DFT results

Formula & Space group & System & Theory & Density of states within about 0.4 eV of the Fermi level [states/eV per atom] & Spin polarisation near the Fermi level [%] & Largest spin moment on one atom [μB] \\
\hline
NiGaSi2O6 & R3, No. 146 & ordering with R3 symmetry, 100% of pairs unlike & r2SCAN & 0.304 & -89.34 & 1.082 \\